[HSE] monoclinic ZrO₂, nitrogen on the oxygen site next to silicon on the zirconium site, charge 0, spin 1/2, on the O site with 4 Zr at a mean 2.21 Å, about C1 symmetry, nucleus: Zr with 6 O at 2.03 to 2.26 Å and 1 N at 2.46 Å, 2.46 Å from the atom with the most spin (remark: this charge is never the stable one; the isotropic part is numerically unsure by about 3 MHz; the isotropic part lacks core polarization): isotropic component of the ⁹¹Zr hyperfine tensor = -3.83 MHz
[PBEsol on HSE06 geometries] HfZrO₄ (space group Pc), tantalum on the hafnium site next to a vacant oxygen site, polar orthorhombic phase, Hf and Zr in alternate (001) planes, charge 0, spin 1/2, on the O site with 2 Hf and 2 Zr at a mean 2.19 Å, about C1 symmetry, nucleus: Zr with 6 O at 2.07 to 2.36 Å, 3.27 Å from the atom with the most spin (remark: hardly checked against measurements for such a metal; the isotropic part is numerically unsure by about 3 MHz; the isotropic part lacks core polarization): isotropic component of the ⁹¹Zr hyperfine tensor = 11.3 MHz